Computed values

crystal & symmetry & case & theory & result \\
\hline
InAl$_2$P$_3$ & Cmc2$_1$, #36 & - & PBE & maximum first-shell bond length around aluminum 2.397 angstrom \\
AlTaO$_4$ & C2/m, #12 & uniaxially strained by +3% along [010] & PBE & maximum first-shell bond length around aluminum 2.009 angstrom; average Poisson strain -0.717 % \\
TiCoIrAl & Pmmm, #47 & (010) in-plane biaxial strain of -1% & PBE & maximum first-shell bond length around aluminum 2.867 angstrom; lattice strain Δd/d$_0$ of the (010) planes 0.933 % \\
Ba$_3$AlAs$_3$ & Cmce, #64 & (001) in-plane biaxial strain of +1.5% & PBEsol & maximum first-shell bond length around aluminum 2.525 angstrom; lattice strain Δd/d$_0$ of the (001) planes -0.767 % \\
PtCu2Al3 & Fmm2 & at 3 GPa & r²SCAN & maximum first-shell bond length around aluminum 3.250 angstrom; relative change in volume ΔV/V$_0$ -2.046 % \\
Li$_2$AgAl$_3$O$_6$ & C2/m, #12 & (001) in-plane biaxial strain of -2.4% & PBE & maximum first-shell bond length around aluminum 2.065 angstrom; lattice strain Δd/d$_0$ of the (001) planes 2.112 % \\
Sc5Al3N8 & Pm & -0.8% biaxial strain in the (001) plane & PBE & maximum first-shell bond length around aluminum 2.213 angstrom; lattice strain Δd/d$_0$ of the (001) planes 0.294 % \\
Al4PAs3 & Amm2 & +1.5% biaxial strain in the (001) plane & PBE & maximum first-shell bond length around aluminum 2.499 angstrom; lattice strain Δd/d$_0$ of the (001) planes -1.450 % \\